| crystal | symmetry | functional | mass density [g/cm^3] | energy above the convex hull of competing phases [meV atom⁻¹] | E_coh [eV/atom] |
|---|---|---|---|---|---|
| rhombohedral B7AsP6 | R3, No. 146 | DFT-r2SCAN | 3.34 | 8 | 5.18 |